Calculated properties

GGA-PBEsol run on Sr-doped tetragonal (P42/nmc) Hf0.5Zr0.5O2 with Sr on 6.25% of cation sites and compensating vacancies on 3.12% of O sites, lattice-matched to the polar phase's (001) plane under 0% biaxial strain, own minimum-energy orientation, cation disorder from a single Hf15Zr15Sr2O62 SQS (remark: not checked against measurements; the tetragonal cell is distorted, and is tetragonal only on average) finished: short lattice constant of the pseudocubic cell = 5.040 Å, intermediate pseudocubic lattice parameter = 5.096 Å, largest of the three pseudocubic cell lengths = 5.266 Å